Simulation summary

reaction Ir4F20(cr) = Ir4F20(g), molecular solid in P21/c, primitive cell of 2 formula units, assumed to pack like the corresponding rhodium compound | rev-vdW-DF2 (remark: this method missed its lab check on differences between like compounds; probably too high, as the crystal has no thermal expansion or disorder; the crystal's vibrations may need more k-points) | sublimation entropy at 298 K and 1 bar 259 J/(mol K)
the sublimation 1/3 Al3(NMe2)3H6(s) → AlC2H8N(g), molecular crystal, space group P21/c, 4 formula units per primitive cell | rev-vdW-DF2 (remark: this method missed its lab check on differences between like compounds; probably too high, as the crystal has no thermal expansion or disorder) | sublimation entropy at 298 K and 1 bar 191 J/(mol K)
reaction Ta2Br10(cr) = Ta2Br10(g), molecular crystal, space group C2/m, Z = 3 in the primitive cell | rev-vdW-DF2 (remark: this method missed its lab check on differences between like compounds; probably too high, as the crystal has no thermal expansion or disorder) | sublimation entropy at 298 K and 1 bar 215 J/(mol K)
sublimation 1/2 Cu2(C7H12N3)2(s) → CuC7H12N3(g) (C7H12N3 has SMILES C1CN=C2[N-]CCCN2C1), molecular crystal, space group P21/c, Z = 2 in the primitive cell | rev-vdW-DF2 (remark: this method missed its lab check on differences between like compounds; probably too high, as the crystal has no thermal expansion or disorder; a very soft mode may overstate the entropy and pressure) | sublimation entropy at 298 K and 1 bar 219 J/(mol K)
sublimation Ti2(OiPr)6Cl2(s) → Ti2(OiPr)6Cl2(g), crystalline molecular solid of P43212 symmetry, 4 formula units per primitive unit cell | rev-vdW-DF2 (remark: this method missed its lab check on differences between like compounds; probably too high, as the crystal has no thermal expansion or disorder; a very soft mode may overstate the entropy and pressure) | sublimation entropy at 298 K and 1 bar 247 J/(mol K)
sublimation Cu2(iPr-guan)2(s) → Cu2(iPr-guan)2(g), crystalline molecular solid of C2221 symmetry, 2 formula units per primitive unit cell | rev-vdW-DF2 (remark: this method missed its lab check on differences between like compounds; probably too high, as the crystal has no thermal expansion or disorder) | sublimation entropy at 298 K and 1 bar 240 J/(mol K)
solid phase of SiH4, molecular crystal, space group P212121, 4 formula units per primitive cell, hypothetical packing copied from the Ge analogue | rev-vdW-DF2 (remark: this method missed its lab check on differences between like compounds; probably too high, as the crystal has no thermal expansion or disorder; the crystal has an imaginary mode) | sublimation entropy at 298 K and 1 bar 111 J/(mol K)
sublimation 1/2 Al2(C4H7O3)2(Me)4(s) → AlC6H13O3(g) (C4H7O3 has SMILES COC(=O)C(C)[O-]), molecular solid in P21/c, primitive cell of 2 formula units, assumed to pack like the corresponding gallium compound | rev-vdW-DF2 (remark: this method missed its lab check on differences between like compounds; probably too high, as the crystal has no thermal expansion or disorder) | sublimation entropy at 298 K and 1 bar 241 J/(mol K)
solid In(CH2tBu)(acac)(Me) (CH2tBu has SMILES CC(C)(C)[CH2-]), molecular crystal, space group P21/c, Z = 4 in the primitive cell | rev-vdW-DF2 (remark: this method missed its lab check on differences between like compounds; probably too high, as the crystal has no thermal expansion or disorder) | sublimation entropy at 298 K and 1 bar 247 J/(mol K)
solid In(iPr-amd)2Cl, molecular crystal, space group C2/c, 2 formula units per primitive cell | rev-vdW-DF2 (remark: this method missed its lab check on differences between like compounds; probably too high, as the crystal has no thermal expansion or disorder) | sublimation entropy at 298 K and 1 bar 266 J/(mol K)
sublimation Zn2(C8H18NO)2(Et)2(s) → Zn2(C8H18NO)2(Et)2(g) (C8H18NO has SMILES CC(CN(C)C)C(C)(C)[O-]), molecular crystal, space group P21/c, Z = 2 in the primitive cell | rev-vdW-DF2 (remark: this method missed its lab check on differences between like compounds; probably too high, as the crystal has no thermal expansion or disorder) | sublimation entropy at 298 K and 1 bar 252 J/(mol K)
solid Zn(C11H25NPSe)2 (C11H25NPSe has SMILES CC(C)N=P([Se-])(C(C)(C)C)C(C)(C)C), molecular crystal, space group P21 | rev-vdW-DF2 (remark: this method missed its lab check on differences between like compounds; probably too high, as the crystal has no thermal expansion or disorder) | sublimation entropy at 298 K and 1 bar 233 J/(mol K)
solid phase of Ti(C5H5)Cl3, molecular crystal, space group P21/m, Z = 2 in the primitive cell | rev-vdW-DF2 (remark: this method missed its lab check on differences between like compounds; probably too high, as the crystal has no thermal expansion or disorder; a very soft mode may overstate the entropy and pressure) | sublimation entropy at 298 K and 1 bar 176 J/(mol K)
solid Sn(C6H12NS2)2(C4H9)2 (C6H12NS2 has SMILES CCCCN(C)C(=S)[S-], C4H9 has SMILES [CH2-]CCC), molecular crystal, space group C2/c, Z = 2 in the primitive cell | rev-vdW-DF2 (remark: this method missed its lab check on differences between like compounds; probably too high, as the crystal has no thermal expansion or disorder) | sublimation entropy at 298 K and 1 bar 305 J/(mol K)
solid Ti(C7H7)(C5H5) (C7H7 has SMILES C1=CC=C[CH-]C=C1), molecular crystal, space group Pnma, 4 formula units per primitive cell, hypothetical packing copied from the Zr analogue | rev-vdW-DF2 (remark: this method missed its lab check on differences between like compounds; probably too high, as the crystal has no thermal expansion or disorder) | sublimation entropy at 298 K and 1 bar 187 J/(mol K)
solid W(dmamp)2(NtBu)2, molecular crystal, space group P-1, Z = 2 in the primitive cell | rev-vdW-DF2 (remark: this method missed its lab check on differences between like compounds; probably too high, as the crystal has no thermal expansion or disorder) | sublimation entropy at 298 K and 1 bar 254 J/(mol K)
solid C12H32N4Si (SMILES CC(C)N[Si](NC(C)C)(NC(C)C)NC(C)C), molecular crystal, space group C2, 1 formula unit per primitive cell | rev-vdW-DF2 (remark: this method missed its lab check on differences between like compounds; probably too high, as the crystal has no thermal expansion or disorder) | sublimation entropy at 298 K and 1 bar 258 J/(mol K)
solid Ga(acac)(Me)2, molecular solid in P-1, primitive cell of 2 formula units, assumed to pack like the corresponding indium compound | rev-vdW-DF2 (remark: this method missed its lab check on differences between like compounds; probably too high, as the crystal has no thermal expansion or disorder) | sublimation entropy at 298 K and 1 bar 215 J/(mol K)
sublimation Zn2(C7H16NO)2(Et)2(s) → Zn2(C7H16NO)2(Et)2(g) (C7H16NO has SMILES CN(C)CCC(C)(C)[O-]), molecular crystal, space group P21/c, Z = 2 in the primitive cell | rev-vdW-DF2 (remark: this method missed its lab check on differences between like compounds; probably too high, as the crystal has no thermal expansion or disorder) | sublimation entropy at 298 K and 1 bar 252 J/(mol K)
sublimation Zr2(NMe2)8(s) → Zr2(NMe2)8(g), molecular solid in C2/c, primitive cell of 2 formula units, assumed to pack like the corresponding hafnium compound | rev-vdW-DF2 (remark: this method missed its lab check on differences between like compounds; probably too high, as the crystal has no thermal expansion or disorder; a very soft mode may overstate the entropy and pressure) | sublimation entropy at 298 K and 1 bar 243 J/(mol K)
reaction BiI3(cr) = BiI3(g), layered, space group R-3, Z = 2 per primitive cell | rev-vdW-DF2 (remark: this method missed its lab check on differences between like compounds; probably too high, as the crystal has no thermal expansion or disorder) | sublimation entropy at 298 K and 1 bar 190 J/(mol K)
reaction Ta4Cl16F4(cr) = Ta4Cl16F4(g), crystalline molecular solid, I-4 symmetry, primitive-cell Z = 1 | rev-vdW-DF2 (remark: this method missed its lab check on differences between like compounds; probably too high, as the crystal has no thermal expansion or disorder) | sublimation entropy at 298 K and 1 bar 242 J/(mol K)
solid C4H9F3Ge (SMILES [CH3][Ge]([CH3])([CH3])[C](F)(F)F), molecular crystal, space group P21/m, 2 formula units per primitive cell, hypothetical packing copied from the Si analogue | rev-vdW-DF2 (remark: this method missed its lab check on differences between like compounds; probably too high, as the crystal has no thermal expansion or disorder) | sublimation entropy at 298 K and 1 bar 169 J/(mol K)
solid Sb4O6 (SMILES [O]1[Sb]2[O][Sb]3[O][Sb]1[O][Sb]([O]2)[O]3), molecular crystal, space group Fd-3m, 2 formula units per primitive cell | rev-vdW-DF2 (remark: this method missed its lab check on differences between like compounds; probably too high, as the crystal has no thermal expansion or disorder) | sublimation entropy at 298 K and 1 bar 199 J/(mol K)
the sublimation 1/2 Zn2(S2CNEt2)4(s) → ZnC10H20N2S4(g), molecular crystal, space group P21/c, 2 formula units per primitive cell | rev-vdW-DF2 (remark: this method missed its lab check on differences between like compounds; probably too high, as the crystal has no thermal expansion or disorder) | sublimation entropy at 298 K and 1 bar 258 J/(mol K)
sublimation 1/2 Ga2(NEt2)2(tBu)2Cl2(s) → GaC8ClH19N(g), crystalline molecular solid, P-1 symmetry, primitive-cell Z = 1 | rev-vdW-DF2 (remark: this method missed its lab check on differences between like compounds; probably too high, as the crystal has no thermal expansion or disorder; a very soft mode may overstate the entropy and pressure) | sublimation entropy at 298 K and 1 bar 262 J/(mol K)
sublimation Cu2(C9H19N2O)2(s) → Cu2(C9H19N2O)2(g) (C9H19N2O has SMILES CCOC(=NC(C)C)[N-]C(C)C), molecular crystal, space group P21/c, Z = 2 in the primitive cell | rev-vdW-DF2 (remark: this method missed its lab check on differences between like compounds; probably too high, as the crystal has no thermal expansion or disorder; a very soft mode may overstate the entropy and pressure) | sublimation entropy at 298 K and 1 bar 300 J/(mol K)
the sublimation 1/2 Mo2Cl10(s) → MoCl5(g), molecular crystal, space group C2/m, 3 formula units per primitive cell | rev-vdW-DF2 (remark: this method missed its lab check on differences between like compounds; probably too high, as the crystal has no thermal expansion or disorder; the crystal's vibrations may need more k-points; the crystal's electronic state is unsure) | sublimation entropy at 298 K and 1 bar 195 J/(mol K)
the sublimation Os3(CO)12(s) → Os3(CO)12(g), molecular crystal, space group P21/c, 4 formula units per primitive cell | rev-vdW-DF2 (remark: this method missed its lab check on differences between like compounds; probably too high, as the crystal has no thermal expansion or disorder) | sublimation entropy at 298 K and 1 bar 263 J/(mol K)